Calculated properties

1. Fe2IrRh6 (space group #12), (001) surface plane, 19.3 Å thick film: DFT (LDA) DOS near EF (about ±0.2 eV) 1.393 states/eV per atom, spin polarization near the Fermi level 13.03 %, maximum atom-resolved spin moment 3.006 μB
2. WPtAl (space group I-4m2), neutral W vacancy (next to 6 Al, 4 Pt and 2 W), 24-atom cell, from the pure elements: hybrid DFT (HSE06) (remark: doubtful: it includes the strain energy of another functional's geometry) E_f 1.31 eV
3. K2AuCoO4 (space group Amm2), (010) surface, 4.4 Å film: hybrid DFT (HSE06) magnetic moment per atom 0.25 μB per atom
4. Ti2Fe3Sb2 (space group #160): mBJ theoretical largest spacing between adjacent energy levels near the Fermi level 1.010 eV, theoretical gap between the highest occupied and lowest unoccupied levels 1.010 eV
5. InRhBr6 (space group C2), sheet, 1 layer: r2SCAN+rVV10 (remark: doubtful: it includes the strain energy of another functional's geometry) E_form -0.95 eV/atom
6. SrAgCu2 (space group #160): DFT-PBEsol (remark: without LO-TO splitting) highest Γ-point phonon frequency 208 cm^-1
7. BaAgSn (space group #129), (100) surface plane, 4.9 Å thick film: PBEsol+SOC workfunction 2.83 eV
8. Ba2CaPt7B2 (space group #12), neutral Pt monovacancy (12-fold site), 36-site supercell, all Δμ = 0 relative to the elemental phases: r2SCAN+SOC (remark: doubtful: it includes the strain energy of another functional's geometry) E_f 1.58 eV
9. hcp Cd (space group P63/mmc), neutral Cd vacancy, 36-atom cell: DFT (LDA) DOS near EF (about ±0.4 eV) 0.291 states/eV per atom
10. TaNb2Ru5 (space group #55), Ta-site Zr, sublattice concentration 1/4: DFT (r2SCAN) cell parameter a 5.425 Å, length of lattice vector b 10.50 Å, unit-cell parameter c 4.304 Å, mean distance between the dopant and its 8 nearest neighbours 2.672 Å, relative change in mean atomic volume 0.493 %
11. Rh4Cu2Ag3 (space group #71): DFT (LDA) DOS near EF (about ±0.4 eV) 1.153 states/eV per atom
12. GaAl4As3Sb2 (space group #119): hybrid DFT (HSE06) volume 25.4 Å³ per atom